Simulation summary

When a chlorine dopant on a selenium site (site 2 of 3) in Ga<sub>4</sub>TeSe<sub>3</sub> (P3m1) (16.7% Cl substitution) is calculated with PBE+D3(BJ), the average of the 3 shortest interatomic distances from the doping site is 2.686 Å and the change in cell volume per atom is -1.746 %.
We ran DFT-PBEsol on a 2D sheet of Si<sub>3</sub>H and found that its ionization energy is 4.60 eV.
When the neutral fluorine interstitial in Ge<sub>7</sub>Si (P3m1) (Ge-rich case, periodic cell with 32 atoms) is calculated with DFT-PBE, the E<sub>form</sub> is -2.03 eV.
We ran DFT-PBEsol on a neutral vacancy on the antimony sublattice in boron antimonide (F-43m) (32-atom supercell) and found that its M<sub>tot</sub> per cell is 0.993 μB and its highest spin moment of any atom is 0.094 μB.
When FeAsS (P21/c) is calculated with GW (G0W0@PBE), the calculated band gap is 0.98 eV. As measured, it has a band gap of 0.78 eV.
When a neutral Al vacancy (site 6 of 6) in Ti2TaNbAl12 (Pmmm) (32-atom cell, from the pure elements) is calculated with PET-OMat-S (machine-learned potential), the E<sub>form</sub> is 2.23 eV.
When the (100) surface of TaMo (Cmmm) (8.1 Å film) is calculated with PET-OMat-S (machine-learned potential), the specific surface energy is 3.03 J m⁻².
We ran DFT-PBE on a neutral gallium-on-phosphorus antisite defect in Al<sub>4</sub>GaPAs<sub>4</sub> (R3m) (pure-element reservoirs, 40-atom supercell) (remark: doubtful) and found that its E<sub>form</sub> is 3.11 eV.